First-principles data

CaMg₂Zn₉(100) slab [C2/m], 4.2 Å slab by HSE06 => work function Φ 3.92 eV